DFT results

formula	space group	system	theory	remark	result
Ho₂LaS₄	Cmcm, #63	-	Meep, on r2SCAN	-	polarization extinction ratio (PER) of the wire grid at 365 nm 1.8 dB; 365 nm transmittance as a wire-grid polarizer 94 %
FeO₆Sr₂U	P2₁/c, #14	-	r2SCAN+U	-	bulk modulus B0 119 GPa
InMgY(11-20) surface	P-62m, #189	-	r2SCAN	-	surface energy γ 1.1 J m-2
AcGe₃Pt	I4mm, #107	-	r2SCAN+rVV10	-	formation energy per atom -0.8 eV atom⁻¹
2H-plumbous iodide	P-3m1, #164	temperature: 300	r2SCAN+rVV10	-	largest eigenvalue of κ_lat (r2SCAN, phonon BTE, T = 300 K) 1.00 W/mK; isotope-pure κph at T = 300 K, averaged over directions (BTE, r2SCAN) 0.83 W/mK; Γ_4ph/Γ_total of heat-carrying phonons at 300 K (r2SCAN, BTE) 18.6 %; thermal-conductivity-weighted median phonon mean free path at 300 K from r2SCAN BTE calculations 12.6 nm; κph,a (300 K, r2SCAN BTE) 1.00 W/mK; b-axis lattice thermal conductivity at 300 K from the Boltzmann transport equation with r2SCAN 1.00 W/mK
ordered CdSn₀.₅Si₀.₅As₂	I-4, #82	-	an optimally tuned hybrid with spin-orbit coupling	-	calculated band gap 0.7 eV
wurtzite-derived MoN₄Zn₃	-	-	HSE06 with spin-orbit coupling where it matters, over all directions	-	average electron effective mass 2.04 mₑ
Co₄CuInTe₈	F-43m, #216	-	r2SCAN	-	shear modulus of elasticity 33 GPa; Young's modulus E 86 GPa
O₈Te₂Zr	C2/c, #15	-	r2SCAN	-	mass per unit volume 5.71 g/cm³; energy relative to the most stable decomposition products 59 meV/atom; atomization energy per atom 4.66 eV atom⁻¹
AlNi₃Sc₃	Cmcm, #63	-	r2SCAN with the coupling to phonons	-	Sommerfeld constant γ from r2SCAN 11.67 mJ/(mol K²)
Ag₂S₃Si	P2₁/c, #14	-	HSE06	-	calculated smallest valence-to-conduction band separation at the same k-point 2.71 eV
BaLaO	P4/nmm	(001) surface	r2SCAN+rVV10	-	surface energy γ 0.5 J m-2
P₂Se₆Sn(0001) surface	R3, #146	-	r2SCAN+rVV10	-	surface energy γ 0.1 J m-2
K₂Te₃Th	C2/m, #12	-	HSE06	-	calculated smallest valence-to-conduction band separation at the same k-point 2.71 eV; mass per unit volume 4.85 g/cm³; energy relative to the most stable decomposition products -148 meV/atom
Ca(SH)I	P63mc	-	an optimally tuned hybrid (PBE-based)	-	short-range HFX fraction αSR (tuned) 52.3 %; mean-square spread of the Wannier orbital chosen for optimal tuning 2.72 Å²
B₂NbNi	Pnma, #62	-	r2SCAN, for the best-conducting or the mean polarisation	above a zero of ε1 at 0.82 eV that is too damped to count	ħω_p of the lowest plasmon (most conductive polarisation or polarisation average) 22.99 eV
Y3CuGeSe7	P63	-	r2SCAN	-	formation energy per atom -1.5 eV atom⁻¹
Sn2TeSe	Pm	-	r2SCAN+rVV10	-	net magnetization 0.0 μB/atom
BaMn2O4	Pbcn	-	r2SCAN+U	-	average linear thermal expansion coefficient at 300 K from r2SCAN+U in the full quasi-harmonic approximation 12.0 ppm/°C; absolute ratio of negative- to positive-Grüneisen mode contributions to thermal expansion at 300 K, calculated with r²SCAN+U 0.00 %; strength of the thermoelastic relaxation at 300 K from r2SCAN with a Hubbard U correction 12.78 parts per thousand
SbScSe₃	R3m, #160	-	DD-RSH-CAM with spin-orbit coupling	-	calculated smallest vertical gap relative to the band gap Eg, both from DD-RSH-CAM 0.00 eV
GeAs2	Pbam	-	r2SCAN+rVV10	-	shear modulus of elasticity 18 GPa; Young's modulus E 44 GPa
orthorhombic manganese(II) orthovanadate	-	-	r2SCAN+U	-	Λ50 (r2SCAN+U phonon BTE, 300 K) 37.1 nm; four-phonon scattering fraction for heat-carrying modes at 300 K from the Boltzmann transport equation with r2SCAN+U 6.0 %
Ag₂CdSnTe₄	I-42m, #121	-	HSE06	-	formation energy per atom -0.3 eV atom⁻¹
ErInZn	P6₃/mmc, #194	-	r2SCAN	-	formation energy per atom -0.5 eV atom⁻¹
orthorhombic perovskite calcium titanium trioxide	-	-	G0W0@r2SCAN, before the exciton	-	calculated G₀W₀ quasiparticle gap (excitonic effects neglected) 4.26 eV
InY₂	P6₃/mmc, #194	-	r2SCAN	the magnetic order is undecided	net magnetization 0.0 μB/atom
Mg2Ni3Zn	P63/mmc	(0001) surface, no spin	r2SCAN	-	surface energy γ 1.6 J m-2
SnGe2O6	C2/c	-	r2SCAN+rVV10	-	splitting between the lowest and next conduction bands at the conduction band minimum 3.25 eV; smallest energy separation to the next band among states near the valence band maximum 0.08 eV; minimum eigenvalue of the hole effective-mass tensor 1.75 mₑ; highest hole effective mass in any crystal direction 7.23 mₑ; magnitude of the exchange splitting of the valence band edge 0.00 eV; splitting between the top two valence bands at the VBM 0.14 eV
Te₂Zr₃	I4/mmm, #139	-	r2SCAN+rVV10, from the Fermi surface	-	average plasma frequency 2.98 eV
NiO₆Sr₂Ta(121) surface	I4/m, #87	-	r2SCAN	-	surface energy γ 1.2 J m-2
CoHfSi	Pnma, #62	-	r2SCAN	-	mass per unit volume 10.25 g/cm³; energy relative to the most stable decomposition products -50 meV/atom; atomization energy per atom 6.06 eV atom⁻¹; N(EF) 0.40 per eV per atom
MnZn₅Zr₆(001) surface	Immm, #71	no spin	r2SCAN	-	electron work function 4.2 eV